First-principles data

Crystal; Case; Method; Remark; Result
threefold-coordinated Ge atom with one dangling bond and three Ge neighbours, near the interface between GeO2 and Ge(001); 1.5 Å into the Ge from interface 2, total charge 0, reaction: Ge• + NH3 → Ge-NH2 + H; HISS; "one path at one site in one model; the bonds that change differ from those named; the released atom ends up bonded, not free; an end point may not be fully relaxed; may include a change elsewhere in the stack; not checked against measurements"; "E_IS relative to neutral DB + NH3(g) 0.13 eV; relative energy of the transition state (zero: separated neutral dangling bond and NH3 gas molecule) 1.50 eV; formation energy of the final state from the neutral dangling bond and gas-phase NH3 0.17 eV"
SiO2/Si0.5Ge0.5(001) strained to Si; Si dangling bond (backed by two Si and one Ge, a model of the Pb1 centre) near the interface, 1.0 Å into the Si0.5Ge0.5 from interface 1, total charge 0, reaction: Si• + NH3 → Si-NH2 + H; hybrid DFT (HSE06); "one path at one site in one model; the bonds that change differ from those named; the released atom ends up bonded, not free; not checked against measurements"; "E_IS relative to neutral DB + NH3(g) 0.21 eV; relative energy of the transition state (zero: separated neutral dangling bond and NH3 gas molecule) 1.96 eV"